DFT results

compound, symmetry, functional, remark, formation energy [eV per atom]
copper indium aluminum selenide (CuIn4AlSe8), P-42m, DFT (r2SCAN), -, -0.71
BiSb2GaTe6, Cm, r²SCAN+D3(BJ), -, -0.18
CaScInO4, Cmc21, DFT (PBEsol), -, -2.75
dehydroxylated pyrophyllite (Al2Si4O11), P-1, rev-vdW-DF2, -, -2.99
SrAg2SbAs, P4/nmm, hybrid DFT (HSE06), doubtful: it includes the strain energy of another functional's geometry, -0.47
BaMgLaBiO5, Imm2, optPBE-vdW, -, -2.69
Hf4Sb2AsP, P-3m1, r²SCAN+D3(BJ)-ATM, doubtful: it includes the strain energy of another functional's geometry, -1.03
ZrPt4S5Se5, Cm, rMS-RPBEl, doubtful: it includes the strain energy of another functional's geometry, -0.49
Na2LiCoH6, Fm-3m, hybrid DFT (HSE06), -, -0.33
rubidium calcium chloride (RbCaCl3), P4/mbm, r²SCAN+D4, doubtful: it includes the strain energy of another functional's geometry, -2.60
Fr3CuAg2Sb2, C2/m, r²SCAN+SOC, -, -0.34
potassium zirconium telluride (KZrTe2), R3m, r²SCAN+SOC, doubtful: it includes the strain energy of another functional's geometry, -1.15